First-principles data

r2SCAN predicts that HfZr2NiPd3As4 (space group Pm) has an occupation n_5d per Hf atom of 3.1, a band center ε_5d − EF of occupied Hf states of -3.26 eV, an occupation n_4d per Zr atom of 3.0, a band center ε_4d − EF of occupied Zr states of -2.98 eV, an occupation n_3d per Ni atom of 8.9 and a band center ε_3d − EF of occupied Ni states of -2.06 eV.